## AlInY2C (P4/mmm)
r2SCAN results
density of states at the Fermi level: 0.22 per eV per atom

## Rh4Ca3Ge4 (Immm)
r2SCAN results
plasma energy ħω_p: 3.49 eV
Fermi-surface rms average of v_F: 4.67 ×10⁵ m/s
bulk resistivity × electron mean free path: 20.3 ×10⁻¹⁶ Ω m²
lowest Drude plasma frequency: 2.62 eV
largest principal value of ω_p: 4.51 eV
product of bulk resistivity and mean free path (ρ_0λ) along the optimal axis: 13.3 ×10⁻¹⁶ Ω m²

## Cs2Cu(SeO3)2 (C2/m)
r2SCAN results
shortest Se–O bond length: 1.67 Å
shortest Cu–O bond length: 1.93 Å
shortest Cs–O bond length: 2.91 Å

## CrRb3Br6 (R-3c)
r2SCAN+U+rVV10 results
bulk modulus K: 12 GPa

## C17H15BrO2S (P-1)
r2SCAN+rVV10 results
abs(C_Q) for Br: 544 MHz
highest nuclear quadrupole resonance frequency of bromine: 272 MHz

## C8H18S2Te (C2/c)
r2SCAN+SOC results
valence-band spin splitting: 0.00 meV
valence-band spin-splitting constant: 0.00 eV Å
conduction band spin-splitting energy: 0.00 meV
conduction-band spin-splitting constant α: 0.00 eV Å

## Rb8O3F2 (C2/m)
r2SCAN+SOC results
valence-band spin splitting: 0.00 meV
valence-band spin-splitting constant: 0.00 eV Å
conduction band spin-splitting energy: 0.00 meV
conduction-band spin-splitting constant α: 0.00 eV Å

## LiBa3IrO6 (C2/c), 193Ir Mössbauer spectrum
r2SCAN results
Ir isomer shift relative to Ir metal: 0.04 mm/s

## V3Ti (Cmcm)
r2SCAN results
magnetization M: 0.35 μB/atom

## ZnCuSe2 (Cm)
r2SCAN results
wavelength of the dip in reflectivity: 550 nm
dip reflectance: 5 %

## V2ZrF8 (C2/m)
r2SCAN+U results
electron density-of-states effective mass: 7.6 m0
effective density of states in the conduction band at 300 K: 5.2e+20 cm⁻³
spacing of the two lowest conduction bands in the spin channel of the CBM: 0.33 eV
valence-band hole effective mass: 7.2 m0
density of states effective mass of holes: 15 m0
valence-band effective DOS at 300 K: 1.4e+21 cm⁻³

## PtCo2Hf2 (P4/mbm)
r2SCAN results
density of states at the Fermi level with spin-orbit coupling: 0.62 per eV per atom
cohesive energy per atom with spin-orbit coupling (SOC): 5.84 eV/atom

## InNi2Ca2 (C2/c)
r2SCAN results
shear elastic modulus: 27.8 GPa
Young's modulus E: 72.4 GPa
Poisson ratio: 0.30
ρ: 4.98 g/cc
bulk modulus B: 60.0 GPa
universal anisotropy factor A_U: 0.19

## vacancy-ordered double perovskite thallium hexachlorozirconate
r2SCAN results
r²SCAN energy gap without spin-orbit interaction: 3.83 eV

## RuFeTiHf (P4mm)
r2SCAN results
highest nuclear quadrupole resonance frequency of ruthenium: 3.46 MHz

## NaBiWTeO8 (I-4)
r2SCAN results
abs(C_Q) for Bi: 0.675 MHz
highest nuclear quadrupole resonance frequency of bismuth: 0.112 MHz
electric field gradient V_zz at W: 6.75 ×10²¹ V/m²
η_Q(W): 0.00
electric field gradient V_zz at Te: 7.59 ×10²¹ V/m²
η_Q(Te): 0.00